compound & symmetry & method & result \\
\hline
SiTeI & C2/m & r²SCAN + SOC & spin-orbit-induced spin splitting in the valence band 0.00 meV; spin-splitting parameter α of the valence band 0.00 eV Å; spin-orbit-induced spin splitting in the conduction band 0.00 meV; spin-splitting coefficient α for conduction electrons 0.00 eV Å \\
RhPBr$_2$ & P3m1, No. 156 & r²SCAN + SOC & spin-orbit-induced spin splitting in the valence band 0.00 meV; spin-orbit-induced spin splitting in the conduction band 61 meV \\
Cs$_2$Pd(SeO$_3$)$_2$ & C2/m, No. 12 & r²SCAN + SOC & spin-orbit-induced spin splitting in the valence band 0.00 meV; spin-splitting parameter α of the valence band 0.00 eV Å; spin-orbit-induced spin splitting in the conduction band 0.00 meV; spin-splitting coefficient α for conduction electrons 0.00 eV Å \\
TlAgMg2F6 & Fm-3m & r²SCAN + SOC & spin-orbit-induced spin splitting in the valence band 0.00 meV; spin-splitting parameter α of the valence band 0.00 eV Å; spin-orbit-induced spin splitting in the conduction band 0.00 meV; spin-splitting coefficient α for conduction electrons 0.00 eV Å \\
Na$_3$PaI$_2$Cl$_6$ & C2/m, No. 12 & r²SCAN + SOC & spin-orbit-induced spin splitting in the valence band 0.00 meV; spin-splitting parameter α of the valence band 0.00 eV Å; spin-orbit-induced spin splitting in the conduction band 0.00 meV; spin-splitting coefficient α for conduction electrons 0.00 eV Å \\
HgCd(SeCN)$_4$ & I$\bar{4}$, No. 82 & r²SCAN + SOC & spin-orbit-induced spin splitting in the valence band 19 meV; spin-orbit-induced spin splitting in the conduction band 0.00 meV \\
TlC$_4$O$_2$F$_2$ & P$\bar{1}$, No. 2 & r²SCAN + SOC & spin-orbit-induced spin splitting in the valence band 0.00 meV; spin-splitting parameter α of the valence band 0.00 eV Å; spin-orbit-induced spin splitting in the conduction band 0.00 meV; spin-splitting coefficient α for conduction electrons 0.00 eV Å \\
C$_{11}$H$_{11}$NO$_6$ & P$\bar{1}$, No. 2 & r²SCAN + SOC & spin-orbit-induced spin splitting in the valence band 0.00 meV; spin-splitting parameter α of the valence band 0.00 eV Å; spin-orbit-induced spin splitting in the conduction band 0.00 meV; spin-splitting coefficient α for conduction electrons 0.00 eV Å \\